Relaxed structures from a DFT study of interstitial C at the Lomer edge dislocation in Ge (Fd-3m)

They can include metastable forms and reference structures, such as a clean host or a free molecule. Learned potentials proposed many of the starting structures, and made any amorphous part.

The defect in the dipole's cell (CGe560, charge +1), relaxed in r2SCAN:
561
Lattice="19.962 -20.1924 -2.0262 19.9653 20.1924 1.9898 0 0 16.0607" pbc="T T T"
Ge 32.928 -0.913 -0.095
Ge 20.144 -17.962 0.016
Ge 22.227 -16.545 -0.009
Ge 18.333 -16.406 -0.009
Ge 24.508 -12.259 -0.021
Ge 16.594 -12.203 -0.014
Ge 20.509 -12.242 -0.011
Ge 12.663 -12.086 -0.005
Ge 10.648 -10.764 -0.004
Ge 14.666 -10.76 -0.012
Ge 18.565 -10.782 -0.013
Ge 22.512 -10.799 -0.018
Ge 26.57 -10.843 -0.024
Ge 8.635 -6.772 -0.005
Ge 12.631 -6.77 -0.009
Ge 16.511 -6.605 -0.013
Ge 20.385 -6.485 -0.019
Ge 24.413 -6.448 -0.024
Ge 28.524 -6.331 -0.031
Ge 32.628 -6.317 -0.038
Ge 10.633 -5.474 -0.007
Ge 6.769 -5.263 -0.005
Ge 14.5 -5.263 -0.009
Ge 18.347 -5.05 -0.016
Ge 22.325 -5.026 -0.02
Ge 26.381 -4.956 -0.026
Ge 34.771 -4.95 -0.041
Ge 30.556 -4.812 -0.033
Ge 9.394 -1.312 -0.008
Ge 11.885 -1.313 -0.007
Ge 5.649 -0.816 -0.003
Ge 15.642 -0.818 -0.014
Ge 1.651 -0.73 -0.001
Ge 19.676 -0.74 -0.018
Ge 23.717 -0.688 -0.021
Ge 27.823 -0.569 -0.025
Ge 34.964 -0.018 0.908
Ge 36.333 2.32 1.77
Ge 36.986 -1.922 1.889
Ge 34.464 3.839 1.909
Ge 19.683 -19.406 1.989
Ge 18.405 -15.073 2.032
Ge 22.366 -15.127 2.003
Ge 20.434 -13.657 2.005
Ge 24.446 -13.718 1.991
Ge 16.525 -13.581 1.989
Ge 10.639 -9.427 2.002
Ge 14.659 -9.422 1.996
Ge 18.559 -9.392 1.995
Ge 22.5 -9.355 1.991
Ge 26.56 -9.346 1.985
Ge 30.598 -9.337 1.98
Ge 8.625 -8.104 2.004
Ge 12.654 -8.102 1.999
Ge 16.585 -7.975 1.996
Ge 20.485 -7.91 1.991
Ge 24.497 -7.91 1.987
Ge 28.565 -7.837 1.985
Ge 10.628 -4.173 2.001
Ge 6.85 -3.902 2.003
Ge 14.407 -3.904 1.998
Ge 18.156 -3.634 1.99
Ge 22.137 -3.594 1.987
Ge 26.235 -3.499 1.986
Ge 34.831 -3.493 1.966
Ge 30.468 -3.357 2.031
Ge 8.855 -2.597 2
Ge 12.405 -2.602 2.002
Ge 5.172 -2.211 2.003
Ge 16.085 -2.215 1.995
Ge 20.037 -2.148 1.991
Ge 24.052 -2.107 1.988
Ge 32.709 -2.131 2.025
Ge 28.197 -1.983 1.994
Ge 8.292 1.976 2.003
Ge 13.015 1.974 1.996
Ge 4.148 2.128 2.011
Ge 17.183 2.117 1.992
Ge 21.21 2.162 1.988
Ge 25.175 2.225 1.984
Ge 32.45 2.511 1.952
Ge 28.856 2.62 1.984
Ge 10.651 3.245 1.999
Ge 6.332 3.508 2.003
Ge 14.986 3.499 1.996
Ge 19.102 3.605 1.993
Ge 23.095 3.646 1.989
Ge 26.849 3.923 1.983
Ge 30.687 4.135 1.962
Ge 8.622 7.831 2
Ge 12.669 7.832 1.996
Ge 16.748 7.928 1.993
Ge 20.757 7.929 1.989
Ge 24.655 7.993 1.985
Ge 28.599 8.102 1.98
Ge 10.642 9.338 1.997
Ge 14.678 9.351 1.993
Ge 18.746 9.382 1.991
Ge 22.681 9.415 1.986
Ge 26.592 9.426 1.985
Ge 24.719 13.593 1.986
Ge 20.832 13.732 1.988
Ge 16.801 13.763 1.988
Ge 22.88 15.15 1.988
Ge 18.884 15.193 1.988
Ge 35.609 0.872 3.807
Ge 33.346 -0.594 3.933
Ge 34.515 5.204 3.949
Ge 18.978 16.711 3.934
Ge 20.052 -18.008 4.001
Ge 22.161 -16.575 3.998
Ge 18.173 -16.526 4.008
Ge 24.506 -12.259 3.999
Ge 16.586 -12.212 4.001
Ge 20.504 -12.248 4.014
Ge 12.676 -12.115 3.989
Ge 10.66 -10.783 3.998
Ge 14.663 -10.766 4.002
Ge 18.559 -10.79 4.001
Ge 22.508 -10.802 4.002
Ge 26.569 -10.843 3.995
Ge 8.636 -6.776 4.013
Ge 12.63 -6.773 4.006
Ge 16.509 -6.607 4.004
Ge 20.383 -6.485 3.999
Ge 24.412 -6.448 3.996
Ge 28.514 -6.346 4.011
Ge 32.632 -6.315 3.99
Ge 10.633 -5.476 4.008
Ge 6.769 -5.266 4.011
Ge 14.498 -5.265 4.007
Ge 18.346 -5.051 4
Ge 22.323 -5.027 3.997
Ge 26.38 -4.958 3.997
Ge 34.781 -4.948 3.981
Ge 30.542 -4.841 4.029
Ge 9.389 -1.311 4.007
Ge 11.881 -1.31 4.008
Ge 5.631 -0.816 4.011
Ge 15.642 -0.817 4.001
Ge 1.595 -0.721 4.007
Ge 19.678 -0.739 3.997
Ge 23.722 -0.685 3.994
Ge 37.472 -0.642 3.964
Ge 27.828 -0.549 3.995
Ge 7.863 0.56 4.009
Ge 13.416 0.557 4.004
Ge 3.762 0.708 4.012
Ge 17.523 0.699 4
Ge 21.568 0.754 3.997
Ge 25.605 0.828 3.995
Ge 29.367 1.318 3.984
Ge 31.858 1.301 3.994
Ge 10.649 4.781 4.007
Ge 6.449 4.968 4.013
Ge 14.854 4.962 4.003
Ge 18.917 5.04 3.999
Ge 22.899 5.064 3.995
Ge 26.747 5.278 3.991
Ge 30.639 5.452 3.969
Ge 8.6 6.315 4.009
Ge 12.697 6.313 4.004
Ge 16.825 6.46 4.001
Ge 20.858 6.5 3.997
Ge 24.734 6.622 3.994
Ge 32.648 6.734 3.966
Ge 28.637 6.758 3.979
Ge 18.74 10.84 3.996
Ge 22.674 10.814 3.993
Ge 26.583 10.769 3.991
Ge 14.675 10.857 4
Ge 24.655 12.218 3.992
Ge 16.736 12.291 3.994
Ge 20.743 12.299 3.992
Ge 12.654 12.366 4.003
Ge 23.045 16.573 3.994
Ge 21.164 18.071 3.988
Ge 36.084 2.209 5.938
Ge 19.68 -19.426 6.002
Ge 18.358 -15.123 6.021
Ge 22.338 -15.145 6.005
Ge 20.397 -13.688 6.012
Ge 24.426 -13.732 6
Ge 16.52 -13.577 6.014
Ge 10.651 -9.451 6.014
Ge 14.656 -9.429 6.012
Ge 18.553 -9.399 6.011
Ge 22.498 -9.355 6.008
Ge 26.557 -9.35 6.007
Ge 30.6 -9.338 5.998
Ge 8.635 -8.119 6.016
Ge 12.653 -8.107 6.014
Ge 16.582 -7.98 6.011
Ge 20.481 -7.915 6.006
Ge 24.496 -7.911 6.004
Ge 28.561 -7.847 6.011
Ge 10.634 -4.173 6.015
Ge 6.858 -3.902 6.016
Ge 14.409 -3.902 6.012
Ge 18.161 -3.633 6.005
Ge 22.146 -3.59 6.001
Ge 26.26 -3.487 5.998
Ge 34.935 -3.483 5.986
Ge 30.59 -3.25 5.996
Ge 8.861 -2.599 6.014
Ge 12.407 -2.599 6.016
Ge 5.182 -2.213 6.018
Ge 16.088 -2.214 6.009
Ge 20.042 -2.147 6.006
Ge 24.064 -2.103 6.002
Ge 37.124 -2.071 5.97
Ge 28.233 -1.968 5.999
Ge 32.963 -1.966 5.982
Ge 8.275 1.975 6.017
Ge 13.011 1.974 6.011
Ge 4.109 2.123 6.022
Ge 17.18 2.117 6.007
Ge 21.203 2.162 6.003
Ge 25.158 2.227 6.001
Ge 28.843 2.607 5.993
Ge 32.402 2.596 5.994
Ge 10.643 3.244 6.013
Ge 6.307 3.503 6.017
Ge 14.982 3.499 6.011
Ge 19.098 3.606 6.008
Ge 23.085 3.648 6.005
Ge 26.839 3.913 5.998
Ge 34.412 3.895 5.995
Ge 30.626 4.17 5.991
Ge 8.621 7.831 6.017
Ge 12.67 7.832 6.012
Ge 16.749 7.929 6.007
Ge 20.757 7.931 6.002
Ge 24.656 7.993 6
Ge 28.604 8.094 5.988
Ge 10.642 9.337 6.014
Ge 14.679 9.352 6.008
Ge 18.746 9.384 6.003
Ge 22.682 9.415 6
Ge 26.597 9.421 5.995
Ge 24.716 13.592 5.998
Ge 16.805 13.764 5.998
Ge 20.812 13.758 5.979
Ge 18.861 15.239 5.96
Ge 22.878 15.15 5.998
Ge 20.05 -18.018 8.011
Ge 22.157 -16.578 8.009
Ge 18.166 -16.542 8.032
Ge 20.493 -12.26 8.016
Ge 24.499 -12.266 8.004
Ge 16.583 -12.215 8.027
Ge 12.673 -12.117 8.039
Ge 26.561 -10.855 8.004
Ge 10.658 -10.783 8.032
Ge 14.661 -10.768 8.023
Ge 18.556 -10.793 8.021
Ge 22.5 -10.811 8.01
Ge 8.64 -6.777 8.019
Ge 12.633 -6.773 8.019
Ge 16.511 -6.605 8.015
Ge 20.387 -6.483 8.01
Ge 24.423 -6.44 8.006
Ge 28.546 -6.312 8.004
Ge 32.654 -6.304 7.998
Ge 10.636 -5.476 8.022
Ge 6.775 -5.267 8.021
Ge 14.5 -5.264 8.019
Ge 18.349 -5.05 8.013
Ge 22.329 -5.025 8.009
Ge 26.395 -4.95 8.005
Ge 34.81 -4.948 7.991
Ge 30.596 -4.78 8.002
Ge 9.39 -1.311 8.022
Ge 11.882 -1.31 8.023
Ge 5.631 -0.817 8.026
Ge 15.643 -0.817 8.016
Ge 1.599 -0.732 8.025
Ge 19.678 -0.739 8.012
Ge 23.722 -0.685 8.009
Ge 37.483 -0.67 7.988
Ge 33.393 -0.553 7.995
Ge 27.83 -0.549 8.005
Ge 7.86 0.559 8.024
Ge 13.416 0.558 8.019
Ge 3.758 0.703 8.027
Ge 17.522 0.699 8.015
Ge 21.567 0.755 8.012
Ge 25.604 0.829 8.009
Ge 35.614 0.847 8.012
Ge 29.367 1.317 8.002
Ge 31.861 1.313 8.001
Ge 10.645 4.78 8.021
Ge 6.437 4.964 8.025
Ge 14.853 4.962 8.018
Ge 18.915 5.041 8.014
Ge 22.893 5.067 8.01
Ge 26.742 5.276 8.005
Ge 34.482 5.262 8.003
Ge 30.616 5.473 8
Ge 8.593 6.311 8.022
Ge 12.695 6.312 8.019
Ge 16.824 6.461 8.016
Ge 20.854 6.503 8.012
Ge 24.73 6.622 8.009
Ge 28.618 6.772 8.004
Ge 32.616 6.768 8.004
Ge 18.744 10.84 8.009
Ge 22.669 10.822 7.999
Ge 26.587 10.763 8.004
Ge 14.679 10.857 8.016
Ge 24.659 12.216 8.004
Ge 16.742 12.292 8.008
Ge 20.737 12.314 7.993
Ge 12.66 12.363 8.022
Ge 19.076 16.628 7.999
Ge 23.069 16.566 8.007
Ge 21.193 18.058 8.003
Ge 19.694 -19.416 10.023
Ge 18.371 -15.118 10.032
Ge 22.355 -15.132 10.006
Ge 20.408 -13.683 10.021
Ge 24.437 -13.724 10.01
Ge 16.519 -13.589 10.038
Ge 10.639 -9.427 10.027
Ge 14.659 -9.42 10.025
Ge 18.558 -9.391 10.022
Ge 22.502 -9.352 10.01
Ge 26.558 -9.351 10.004
Ge 30.604 -9.335 10.006
Ge 8.625 -8.103 10.03
Ge 12.653 -8.102 10.028
Ge 16.585 -7.974 10.024
Ge 20.485 -7.91 10.018
Ge 24.5 -7.909 10.009
Ge 28.563 -7.847 9.997
Ge 10.635 -4.174 10.029
Ge 6.862 -3.905 10.03
Ge 14.41 -3.903 10.027
Ge 18.161 -3.633 10.019
Ge 22.146 -3.591 10.015
Ge 26.262 -3.488 10.011
Ge 34.946 -3.489 10.001
Ge 30.598 -3.248 10.008
Ge 8.863 -2.599 10.029
Ge 12.408 -2.6 10.031
Ge 5.187 -2.216 10.033
Ge 16.088 -2.214 10.024
Ge 20.042 -2.147 10.021
Ge 24.065 -2.104 10.016
Ge 37.134 -2.087 9.991
Ge 28.235 -1.969 10.01
Ge 32.977 -1.969 10.001
Ge 8.274 1.974 10.031
Ge 13.01 1.974 10.026
Ge 4.107 2.121 10.034
Ge 17.179 2.117 10.022
Ge 21.201 2.162 10.018
Ge 25.155 2.227 10.015
Ge 28.837 2.606 10.009
Ge 32.39 2.598 10.01
Ge 10.642 3.244 10.028
Ge 6.304 3.502 10.031
Ge 14.982 3.499 10.026
Ge 19.096 3.607 10.023
Ge 23.082 3.649 10.02
Ge 26.836 3.913 10.013
Ge 34.39 3.908 10.021
Ge 30.617 4.173 10.011
Ge 8.619 7.828 10.03
Ge 12.671 7.831 10.026
Ge 16.751 7.929 10.023
Ge 20.757 7.933 10.019
Ge 24.65 8 10.014
Ge 28.598 8.099 10.017
Ge 10.643 9.334 10.028
Ge 14.681 9.352 10.023
Ge 18.748 9.387 10.019
Ge 22.674 9.428 10.014
Ge 26.592 9.426 10.017
Ge 24.725 13.589 10.013
Ge 20.843 13.725 10.014
Ge 16.822 13.754 10.019
Ge 22.889 15.147 10.014
Ge 18.904 15.188 10.011
Ge 36.054 2.218 10.083
Ge 20.11 -17.963 11.999
Ge 18.211 -16.511 12.048
Ge 22.203 -16.547 12.015
Ge 24.507 -12.26 12.018
Ge 16.592 -12.204 12.035
Ge 20.512 -12.238 12.015
Ge 12.661 -12.081 12.03
Ge 10.646 -10.762 12.035
Ge 14.666 -10.759 12.033
Ge 18.564 -10.784 12.03
Ge 22.514 -10.796 12.016
Ge 26.57 -10.845 12.016
Ge 8.637 -6.773 12.039
Ge 12.632 -6.77 12.035
Ge 16.511 -6.604 12.032
Ge 20.386 -6.483 12.025
Ge 24.416 -6.447 12.018
Ge 28.521 -6.343 11.996
Ge 32.649 -6.309 12.011
Ge 10.634 -5.475 12.038
Ge 6.771 -5.264 12.039
Ge 14.5 -5.263 12.035
Ge 18.348 -5.05 12.029
Ge 22.327 -5.026 12.024
Ge 26.385 -4.957 12.015
Ge 34.811 -4.945 12.012
Ge 30.556 -4.836 11.977
Ge 9.391 -1.311 12.037
Ge 11.883 -1.311 12.038
Ge 5.635 -0.818 12.041
Ge 15.643 -0.818 12.03
Ge 1.606 -0.728 12.043
Ge 19.677 -0.74 12.027
Ge 23.72 -0.686 12.023
Ge 37.497 -0.668 11.996
Ge 33.372 -0.571 12.025
Ge 27.824 -0.55 12.014
Ge 7.864 0.559 12.04
Ge 13.416 0.557 12.034
Ge 3.766 0.706 12.043
Ge 17.522 0.698 12.03
Ge 21.566 0.754 12.027
Ge 25.601 0.829 12.022
Ge 29.362 1.316 12.018
Ge 31.855 1.304 12.011
Ge 10.647 4.779 12.035
Ge 6.443 4.965 12.037
Ge 14.854 4.962 12.033
Ge 18.916 5.041 12.029
Ge 22.895 5.066 12.026
Ge 26.742 5.278 12.018
Ge 30.625 5.46 12.029
Ge 8.596 6.311 12.036
Ge 12.696 6.312 12.033
Ge 16.825 6.461 12.031
Ge 20.856 6.503 12.028
Ge 24.73 6.624 12.021
Ge 32.64 6.734 12.044
Ge 28.626 6.766 12.027
Ge 18.747 10.838 12.03
Ge 22.671 10.82 12.029
Ge 26.583 10.769 12.024
Ge 14.682 10.857 12.031
Ge 24.656 12.22 12.024
Ge 16.747 12.289 12.029
Ge 20.741 12.31 12.034
Ge 12.667 12.368 12.029
Ge 19.087 16.619 12.026
Ge 23.074 16.563 12.025
Ge 21.199 18.055 12.025
Ge 34.506 5.203 12.071
Ge 35.623 0.835 12.164
Ge 32.802 -2.129 13.888
Ge 19.844 -19.314 14.038
Ge 18.429 -15.055 14.018
Ge 22.367 -15.126 14.033
Ge 24.448 -13.719 14.03
Ge 16.531 -13.575 14.042
Ge 20.446 -13.64 14.026
Ge 10.642 -9.429 14.046
Ge 14.659 -9.42 14.041
Ge 18.56 -9.391 14.038
Ge 22.501 -9.355 14.03
Ge 26.56 -9.347 14.025
Ge 30.597 -9.339 14.02
Ge 8.627 -8.105 14.048
Ge 12.654 -8.101 14.044
Ge 16.587 -7.974 14.04
Ge 20.486 -7.91 14.034
Ge 24.497 -7.91 14.028
Ge 28.565 -7.839 14.019
Ge 10.633 -4.173 14.045
Ge 6.857 -3.902 14.047
Ge 14.409 -3.903 14.042
Ge 18.159 -3.633 14.035
Ge 22.141 -3.593 14.031
Ge 26.246 -3.497 14.024
Ge 34.907 -3.472 14.021
Ge 30.506 -3.338 13.97
Ge 8.861 -2.597 14.045
Ge 12.407 -2.601 14.046
Ge 16.087 -2.214 14.04
Ge 20.039 -2.147 14.036
Ge 24.057 -2.106 14.031
Ge 28.211 -1.978 14.016
Ge 8.285 1.975 14.046
Ge 13.013 1.973 14.041
Ge 4.131 2.127 14.047
Ge 17.181 2.116 14.037
Ge 21.204 2.162 14.033
Ge 25.162 2.224 14.031
Ge 32.408 2.542 14.041
Ge 28.842 2.611 14.023
Ge 10.648 3.244 14.043
Ge 6.321 3.506 14.046
Ge 14.984 3.499 14.041
Ge 19.099 3.606 14.038
Ge 23.087 3.647 14.035
Ge 26.838 3.917 14.026
Ge 30.651 4.149 14.036
Ge 8.622 7.83 14.042
Ge 12.671 7.831 14.04
Ge 16.75 7.928 14.039
Ge 20.757 7.93 14.036
Ge 24.655 7.994 14.03
Ge 28.599 8.102 14.031
Ge 10.643 9.336 14.039
Ge 14.68 9.351 14.038
Ge 18.747 9.383 14.038
Ge 22.681 9.416 14.032
Ge 26.592 9.427 14.033
Ge 24.721 13.591 14.032
Ge 16.82 13.757 14.039
Ge 22.885 15.149 14.035
Ge 5.183 -2.211 14.05
Ge 37.095 -1.962 14.063
Ge 34.435 3.826 14.106
Ge 20.826 13.747 14.05
Ge 18.882 15.224 14.06
Ge 36.179 2.175 14.297
Ge 37.566 -0.318 15.969
Ge 13.417 0.557 16.049
Ge 17.522 0.698 16.046
Ge 21.566 0.753 16.042
Ge 25.603 0.821 16.039
Ge 31.805 1.224 16.015
Ge 29.321 1.324 16.04
Ge 14.855 4.962 16.048
Ge 18.916 5.04 16.045
Ge 22.897 5.064 16.041
Ge 26.744 5.278 16.033
Ge 34.469 5.289 16.033
Ge 30.629 5.466 16.033
Ge 12.697 6.313 16.049
Ge 16.825 6.46 16.047
Ge 20.857 6.5 16.044
Ge 24.731 6.622 16.038
Ge 28.626 6.765 16.038
Ge 32.608 6.793 16.031
Ge 18.742 10.838 16.046
Ge 22.676 10.813 16.04
Ge 26.583 10.77 16.039
Ge 14.675 10.855 16.045
Ge 24.656 12.219 16.04
Ge 16.738 12.288 16.045
Ge 20.745 12.297 16.043
Ge 12.654 12.362 16.041
Ge 23.066 16.567 16.043
Ge 21.193 18.067 16.044
Ge 7.874 0.562 16.055
Ge 3.792 0.718 16.059
C 36.226 1.224 16.08
Ge 10.651 4.78 16.051
Ge 6.451 4.968 16.054
Ge 8.602 6.315 16.051
Ge 19.04 16.681 16.083
